DFT results

* bare W(110), reaction SiH(NMe2)3 → Si(NMe2)3* + H* (SiH(NMe2)3 = tris(dimethylamino)silane) at a full inhibitor layer of (dimethylamino)trimethylsilane (bound by SiMe3(NMe2) → SiC5H14N* + ½ H2; 2.0 per nm²), 1.48 nm² cell: optB88-vdW//r2SCAN+rVV10 (remark: not checked against measurements; from a constrained structure, not a true saddle) TS energy relative to separated reactants 0.99 eV, activation barrier relative to the adsorbed state 1.85 eV
* bixbyite-structure In<sub>2</sub>O<sub>3</sub>(111) fluorinated to 3.4 F per nm², ligand transfer F* + Si(CH3)3(NMe2) → NMe2* + SiF(CH3)3, which hands NMe2 to a top In atom (originally bonded to 3 O and 3 F), simulation cell with a 1.78 nm² cross-section parallel to the surface: HSE06-D3(BJ)//r2SCAN+rVV10 (remark: not checked against measurements; includes a rearrangement after desorption; the product has a lower form) energy to desorb the gaseous product -0.07 eV
* gaseous Te(SiH3)Cl, name: chloro(silyl)tellurium: ωB97M-V//ωB97X-D3(BJ) (remark: not checked against measurements) vertical IP 8.65 eV, adiabatic ionisation potential (AIP) 8.44 eV, EA (vertical) 0.77 eV, EA_ad 1.90 eV, vertical detachment energy of the anion 3.03 eV
* polar orthorhombic (Pca21) Hf<sub>0.5</sub>Zr<sub>0.5</sub>O<sub>2</sub> with Pb on 3.12% of the cation sites and compensating vacancies on 1.56% of the O sites, relaxed lattice parameters and positions (zero stress), one Zr<sub>16</sub>Hf<sub>15</sub>PbO<sub>63</sub> SQS, no configurational averaging: r2SCAN (remark: not checked against measurements) mean optical dielectric constant 4.94
* SiMe3(NHSiMe3) adsorbed on bare θ-TaN(0001), ending in Ta, molecular adsorption, coverage 1.12 nm⁻²: rev-vdW-DF2 (remark: the surface is metastable, as it has a lower form; at best metastable, as a reacted form is lower in r2SCAN+rVV10) shortest N-Ta bond length between adsorbate and surface 2.55 angstrom
* gaseous P(SiH3)3, name: tris(silyl)phosphine: PBE0-D3(BJ)//ωB97X-D3(BJ) (remark: not checked against measurements; the ion is at best metastable) EA_ad 0.02 eV, vertical detachment energy of the anion 1.54 eV
* fluorinated monoclinic HfO2(001), with 7.6 bridging F per nm², recoil ejection of F from the surface, kick 25° from the outward normal at a random open azimuth to the F atom, which has 2 F-Hf bonds to the surface and is outermost, 1.06 nm² cell at 0 K, one trajectory after a recoil of 9.732 eV: r2SCAN molecular dynamics (remark: the fragment may still share charge with the slab where its flight was stopped) normal translational energy E<sub>n</sub> of F at time 6.46 fs 6.87 eV, normal translational energy E<sub>n</sub> of F at time 12.52 fs 5.38 eV, normal translational energy E<sub>n</sub> of F at time 19.29 fs 4.15 eV, normal translational energy E<sub>n</sub> of F at time 28.14 fs 3.13 eV, normal translational energy E<sub>n</sub> of F at time 37.97 fs 2.45 eV, normal translational energy E<sub>n</sub> of F at time 47.07 fs 2.10 eV
* interstitial nitrogen at the commensurate Ti(0001)/RuAl(110) interface, one impurity atom per 1.26 nm², near-coincidence match of 10:18 surface cells, in-plane rotation 5.3°, misfit accommodated by straining the titanium -2.2% and -4.2%: PBEsol (remark: the same calculation in r2SCAN missed its lab check; an idealized interface, with no sites tried inside the Ti; the conductor would break within itself first) Δ(2γ_int) per solute atom in the Rice-Wang model, solute on the RuAl fracture surface (negative = embrittling) 0.99 eV
* Si2H6 adsorbed on α-quartz SiO2(0001) with 9.7 geminal silanols per nm², coverage 0.70 per nm², intact: r2SCAN+rVV10 E<sub>def</sub>(surface) 0.00 eV, E(adsorbate in adsorbed geometry) − E(relaxed free adsorbate) 0.00 eV, interaction energy of the deformed adsorbate and surface -0.33 eV, adsorption energy contribution from nonlocal vdW correlation -0.20 eV
* an isolated pair of neutral Al and Sr atoms, lowest electronic state found, head-on collision, by centre-of-mass energy: scalar-relativistic PBE0 (remark: not checked against measurements) distance of closest approach r<sub>0</sub> at E = 1 eV 2.302 angstrom, distance of closest approach r<sub>0</sub> at E = 3 eV 2.056 angstrom, distance of closest approach r<sub>0</sub> at E = 10 eV 1.682 angstrom, distance of closest approach r<sub>0</sub> at E = 30 eV 1.353 angstrom, distance of closest approach r<sub>0</sub> at E = 100 eV 1.022 angstrom, distance of closest approach r<sub>0</sub> at E = 300 eV 0.733 angstrom
* ZnO (bulk) in P63mc, etch reaction ZnO(s) + 2 HCl(g) + 2 CO(g) → ZnCl2(CO)2(g) + H2O(g): HSE06-D3(BJ)//r2SCAN+rVV10 (remark: only r2SCAN+rVV10 has a lab check's verdict) overall energy of reaction per atom etched -0.40 eV
* wurtzite Zn0.67Mg0.33O with Se on 2.08% of the anion sites, stress-free, one quasi-random Zn32Mg16O47Se cell: r2SCAN+rVV10 cell volume per cation 23.75 Å3, ratio of lattice constants c/a 1.591, mean dimensionless internal parameter, u 0.3833
* a-HfF<sub>4</sub>, reaction Hf* + 4 F* + Zn(C2H5)2(g) → Hf vacancy + HfF3(C2H5)(g) + ZnF(C2H5)(g) at a top Hf atom (originally bonded to 6 F), simulation cell with a 1.39 nm² cross-section parallel to the surface: HSE06-D3(BJ)//r2SCAN+rVV10 (remark: r2SCAN+rVV10 missed its lab check on which materials etch; one site of one small amorphous model) overall energy of reaction per atom etched 3.74 eV
* CHCHO adsorbed on the Pt(111) surface: r2SCAN+rVV10//rev-vdW-DF2 (remark: the same calculation in rev-vdW-DF2 missed its lab check) E<sub>f</sub> [CH<sub>4</sub>(g)/H<sub>2</sub>O(g)/H<sub>2</sub>(g) reference] 2.59 eV
* aqueous oxidation of the Si-Si bond of Si(OSiH3)(SiH3)(OH)-SiH3 (a cluster model of silicon with oxygen) by HO2⁻, 3 additional explicit water molecules, 1 M etchant, stepwise oxidation: ωB97M-V/SMD//B3LYP-D4 (remark: this method missed its lab check) electronic energy of the entrance-channel complex relative to the separated-reactant asymptote -76.4 kJ mol⁻¹, electronic energy change from the separated reactants to the first transition state (forming the Si-O bond) -57.9 kJ mol⁻¹, ΔE<sub>elec</sub> of the intermediate (adduct) vs. separated reactants -80.8 kJ mol⁻¹, electronic energy of the second transition state relative to the separated reactants (Si-O forms, Si-Si breaks, O-O breaks and H transfer) -56.1 kJ/mol, ΔE<sub>elec</sub> of the product complex vs. separated reactants -627.3 kJ mol⁻¹
* cyclo[CH(SiI<sub>2</sub>)CHCHCHCH]* on Ru/Si-terminated CsCl-type RuSi(110): optB88-vdW//rev-vdW-DF2 (remark: the same calculation in rev-vdW-DF2 missed its lab check) formation energy w.r.t. HI(g) + SiH<sub>4</sub>(g) + CH<sub>4</sub>(g) + H<sub>2</sub>(g) 1.90 eV
* In(CH<sub>2</sub>)(CH<sub>3</sub>)<sub>2</sub> + H<sub>2</sub> abstraction channel of the gas-phase H + In(CH<sub>3</sub>)<sub>3</sub> reaction: PBE0-D3(BJ)//ωB97X-D3(BJ) molar reaction enthalpy Δ<sub>r</sub>H at T = 298 K -8.1 kJ mol⁻¹
* (001) SrTiO<sub>3</sub>/LaAlO<sub>3</sub> perovskite SL, 3 + 1 cation planes per period, cell relaxed to zero stress, P4bm: HSE06 on r2SCAN+rVV10 geometries (remark: not checked against measurements) theoretical band gap 3.40 eV
* gas-phase reaction Ir(C5Me5)(chd) → Ir(C5Me5) + chd, chd: 1,3-cyclohexadiene: CCSD(T)//PBE0-D3(BJ) (remark: not checked against measurements) bond dissociation enthalpy (BDE) at 298 K 461.2 kJ mol⁻¹
* bare (100) face of TiN, reaction [C6H13S]* + MoCl5 → Cl* + [C6H13S]MoCl4 at a full inhibitor layer of hexanethiol (bound by HexSH → C6H13S* + ½ H2; 5.6 per nm²), 1.78 nm² surface unit cell, gas-phase pressure of 10 Pa: transition-state theory on optB88-vdW//r2SCAN+rVV10 (remark: not checked against measurements; a higher saddle may lie on the way; from a constrained structure, not a true saddle; the adsorbed precursor is ionized, so this holds only at about one per cell; with estimated vibrations) lg(r<sub>net</sub> / s⁻¹) per site, competing pathways excluded, T = 250 °C -20.6, lg(r<sub>net</sub> / s⁻¹) per site, competing pathways excluded, T = 400 °C -16.4, lg(r<sub>net</sub> / s⁻¹) per site, competing pathways excluded, T = 550 °C -13.7
* oxygen vacancy in amorphous indium–zinc oxide (In:Zn atomic ratio 2:1), averaged over sites, E<sub>F</sub> = CBM, ½O<sub>2</sub> reference: DD-PBE0 (remark: a learned potential made the glass; not checked against measurements) ΔE<sub>f</sub> (charge +2) 2.59 eV
* bare Mo(110), reaction MoCl5 → MoCl4* + Cl* at a full inhibitor layer of pinacolborane (bound by HBpin → BC6H12O2* + ½ H2; 2.6 per nm²), 1.54 nm² cell: r2SCAN+rVV10 (remark: not checked against measurements; a product has no bond to the surface, and might desorb) energy change of reaction from isolated reactants to adsorbed products -2.30 eV
* HI* + F* → HF* + I* on Ru(0001): harmonic transition-state theory on r2SCAN+rVV10//rev-vdW-DF2 (remark: the same calculation in rev-vdW-DF2 missed its lab check on barriers; a lower minimum lies just before the saddle) log10 of the site-normalized forward rate constant in s⁻¹ at unit coverages, 200 °C 13.0, log10 of the site-normalized forward rate constant in s⁻¹ at unit coverages, 300 °C 13.1, log10 of the site-normalized forward rate constant in s⁻¹ at unit coverages, 400 °C 13.1
* amorphous mixed oxide of indium, gallium and zinc in the atomic proportions 5:1:3, Zn atom (bonded to 4 O; 2.71 Å from the defect) at an O vacancy holding two H (charge +2; as one H on metal and a hydroxyl; the missing O was bonded to 3 In and 1 Zn; nearest metals In at 2.1 Å, In at 2.1 Å, In at 2.6 Å, Zn at 2.7 Å and In at 3.6 Å): r2SCAN (remark: such values missed their lab check; a learned potential made the glass; includes a lasting rearrangement of the glass) ⁶⁷Zn NMR quadrupolar coupling parameter C_Q -23.9 MHz, electric field gradient asymmetry parameter 0.84